ZrSc2MgO6 in R3, #146 by LDA → formation energy per atom -3.7 eV atom⁻¹